r2SCAN predicts that V2Pd3Au2 (P-1) has a zz component of the V electric-field-gradient tensor in its principal axis system of 1.99 ×10²¹ V/m², an electric field gradient asymmetry η at the vanadium nucleus of 0.79, a V quadrupolar coupling constant CQ (absolute value) of 2.50 MHz and a highest NQR transition frequency for V of 0.500 MHz.

HSE06 predicts that Y4SnSb2Se (#10) has a computed Eg (with SOC) of 0.00 eV.

r2SCAN predicts that neodymium oxycyanamide (Nd2O2(CN2)) (#164) has a m*_DOS (electrons) of 1.5 m_0, a 300 K effective density of conduction-band states NC of 4.4e+19 per cm³, a CB1–CB2 separation of 1.06 eV, a hole effective mass mh* of 3.0 m_0, a DOS effective mass m*_DOS (holes) of 7.2 m_0 and a hole effective density of states (Nv) at 300 K of 4.8e+20 per cm³.

r2SCAN predicts that La2Pd4PtGe3 (P-4m2) has a heat of formation of -0.83 eV/atom.